| Crystal | Symmetry | Case | Theory | Result | measured |
|---|---|---|---|---|---|
| Ba3Sr | Pmm2, no. 25 | - | PBEsol | a 4.298 Å; lattice parameter b 7.062 Å; c lattice constant 7.439 Å; theoretical density 3.674 g/cm3; average distance from each atom to its closest neighbor 4.288 Å | - |
| GeF4 | I-43m | at 6 GPa | HSE06+D3 | a 4.993 Å; theoretical density 3.964 g/cm3; average distance from each atom to its closest neighbor 1.684 Å; min. F–1NN distance 1.684 Å; maximum distance from F to its first-shell neighbors 1.684 Å | GeF4 (I-43m) at ambient pressure: density = 3.148 g/cm³ (solid); GeF4 (cubic, I-43m) at ambient pressure: a = 5.485 Å (213 K) |